DFT results

Q: What does r2SCAN give for Hf2AlSi3 [Amm2]?
A: The ρ<sub>calc</sub> is 7.86 g cm⁻³, the energy relative to competing phases is 13 meV/atom, the E<sub>coh</sub> per atom is 5.61 eV per atom and the Fermi-level density of states is 0.24 per eV per atom.

Q: What does r²SCAN+rVV10 give for BiLi<sub>7</sub>S<sub>2</sub> [P4<sub>1</sub>2<sub>1</sub>2]?
A: The cell volume per atom is 17.1 A^3/atom.

Q: What does HSE06 give for CaCrO<sub>6</sub>Te [P-31c]?
A: The theoretical VBM–CBM gap is 2.78 eV.

Q: What does r²SCAN+rVV10 give for Nb<sub>5</sub>Te<sub>4</sub> [I4/m]?
A: The theoretical VBM–CBM gap is 0.00 eV.

Task: estimate the r2SCAN result for Cu<sub>4</sub>Pt<sub>10</sub>Ta [I4/m].
Answer: magnetization M 0.00 μ_B/atom

Task: estimate the r2SCAN result for AlCTa<sub>3</sub> [Cmcm].
Answer: ρ<sub>calc</sub> 13.09 g cm⁻³, energy relative to competing phases 35 meV/atom, E<sub>coh</sub> per atom 7.49 eV per atom and Fermi-level density of states 0.34 per eV per atom

Task: estimate the r²SCAN+U result for the (11-20) surface of NiTiO3 [R3c].
Answer: ionization potential (IP) 6.80 eV

Q: What does LDA give for Al<sub>2</sub>IrY [Cmcm] (compare: mixture)?
A: The V<sub>0</sub> (LDA) is 18.14 A^3/atom and the formation energy in the local density approximation is -0.862 eV per atom.

Task: estimate the r²SCAN+rVV10 result for BiCsLi<sub>2</sub> [P6<sub>3</sub>/mmc].
Answer: particle elongation (Gibbs–Wulff construction) 1, flatness of the Wulff construction 1.22, mean surface energy of the equilibrium morphology 0.36 J m-2, formation energy of a 5 nm nanoparticle -0.515 eV per atom and sphericity (Wulff construction) 0.93

Q: What does r2SCAN give for the (102) facet of BeSe<sub>2</sub>Zn [I-42d]?
A: The γ<sub>surf</sub> is 0.48 J m-2.

Task: estimate the r²SCANh result for CaCs<sub>7</sub>F<sub>23</sub>Te<sub>5</sub> [P-1].
Answer: E<sub>f</sub> -2.57 eV per atom

Q: What does r2SCAN give for CaLuSi2 [Pmma]?
A: The magnetization M is 0.00 μ_B/atom.